Cs3KRb2Au3Cl3 in Cm
functional: HSE06 hybrid DFT
remark: doubtful: it includes the strain energy of another functional's geometry
ΔE_mix vs. R3m CsRbAuCl and R3m CsKAuCl: 0.821 meV per atom